First-principles data

ZnGa$_2$Se$_4$(001) (I$\bar{4}$) covered by MoSi$_2$(001) (I4/mmm) by r²SCAN+rVV10 -> shortest film–substrate distance 2.36 Å, interface dipole barrier 0.0363 eV
InP(100) (F$\bar{4}$3m) covered by MoO$_3$(100) (Pnma) by r²SCAN+rVV10 -> shortest film–substrate distance 1.63 Å
Ca$_3$SiO(100) (Pnma) covered by RhTe(10$\bar{1}$0) (P6$_3$/mmc) by r²SCAN+rVV10 -> shortest film–substrate distance 2.72 Å, interface dipole barrier 2.62 eV
Fm-3m Pd(100) on R3m Ga3PO7(11-20) by r²SCAN+rVV10 -> shortest film–substrate distance 2.12 Å, interface dipole barrier -0.481 eV
InP(100) (F$\bar{4}$3m) covered by SiSe$_2$(010) (Ibam) by r²SCAN+rVV10 -> shortest film–substrate distance 3.15 Å
PbTiO$_3$(100) (P4mm) covered by Co$_2$FeAl(100) (Fm$\bar{3}$m) by r²SCAN+rVV10 -> shortest film–substrate distance 1.86 Å, interface dipole barrier -0.117 eV
P4/mmm CoPt(001) on I-42m Cu2ZnGeSe4(001) by r²SCAN+rVV10 -> shortest film–substrate distance 2.42 Å, interface dipole barrier -0.194 eV
TlBiTe$_2$(01$\bar{1}$2) (R$\bar{3}$m) covered by Al(110) (Fm$\bar{3}$m), coincidence cell 3 by r²SCAN+rVV10 -> shortest film–substrate distance 2.65 Å, interface dipole barrier -0.150 eV
SrN$_2$O$_6$(111) (Pa$\bar{3}$) covered by Ag(111) (Fm$\bar{3}$m) by r²SCAN+rVV10 -> shortest film–substrate distance 2.49 Å, interface dipole barrier -0.447 eV
RuSb$_2$(010) (Pnnm) covered by HfGe$_2$(021) (Cmcm) by r²SCAN+rVV10 -> shortest film–substrate distance 2.36 Å, interface dipole barrier 0.00351 eV
ScAl$_3$N$_4$(010) (Cm) [wurtzite (11-20)] covered by NdGa$_2$(10$\bar{1}$1) (P6/mmm) by r²SCAN+rVV10 -> shortest film–substrate distance 1.94 Å, interface dipole barrier 0.912 eV
Al$_2$Ge$_2$O$_7$(11$\bar{1}$) (C2/c) covered by Ag(111) (Fm$\bar{3}$m) by r²SCAN+rVV10 -> shortest film–substrate distance 2.39 Å, interface dipole barrier -0.644 eV
Na$_3$As(0001) (P6$_3$/mmc) covered by Ag(111) (Fm$\bar{3}$m) by r²SCAN+rVV10 -> shortest film–substrate distance 2.64 Å, interface dipole barrier 2.53 eV
Cu$_2$O(110) (Pn$\bar{3}$m) covered by ZrCoBi(110) (F$\bar{4}$3m) by r²SCAN+rVV10 -> shortest film–substrate distance 2.13 Å, interface dipole barrier 0.483 eV
P4/mmm MnIr(112) on F-43m CdTe(110) by r²SCAN+rVV10 -> shortest film–substrate distance 2.66 Å, interface dipole barrier 0.0963 eV
CdCN$_2$(11$\bar{2}$0) (R$\bar{3}$m) covered by CoSi$_2$(110) (Fm$\bar{3}$m) by r²SCAN+rVV10 -> shortest film–substrate distance 1.86 Å, interface dipole barrier 1.48 eV
P6/mmm YbSi2(10-11) on Amm2 BaTiO3(010) by r²SCAN+rVV10 -> shortest film–substrate distance 2.15 Å, interface dipole barrier 0.528 eV
Fm-3m Ag(100) on I-43m Ca4Al6O13(100) by r²SCAN+rVV10 -> shortest film–substrate distance 2.32 Å, interface dipole barrier 2.19 eV
MgS(100) (Fm$\bar{3}$m) covered by NdZn(100) (Pm$\bar{3}$m) by r²SCAN+rVV10 -> shortest film–substrate distance 2.83 Å, interface dipole barrier 0.0265 eV
NaNO$_3$(10$\bar{1}$4) (R$\bar{3}$c) covered by Au(111) (Fm$\bar{3}$m), coincidence cell 2 by r²SCAN+rVV10 -> shortest film–substrate distance 2.70 Å, interface dipole barrier 0.513 eV
Ge$_2$ON$_2$(010) (Cmc2$_1$) covered by PdGa(100) (P2$_1$3) by r²SCAN+rVV10 -> shortest film–substrate distance 1.87 Å, interface dipole barrier -1.09 eV
Fd-3m C(111) on P63/mmc Na3P(0001) by r²SCAN+rVV10 -> shortest film–substrate distance 1.90 Å
P-62m Pd2Si(10-10) on P-3m1 ZrTe2(0001) by r²SCAN+rVV10 -> shortest film–substrate distance 2.61 Å, V$_{CPD}$ -0.324 eV
BaTiO$_3$(100) (P4mm) covered by HfN(100) (Fm$\bar{3}$m) by r²SCAN+rVV10 -> shortest film–substrate distance 2.04 Å, interface dipole barrier -2.00 eV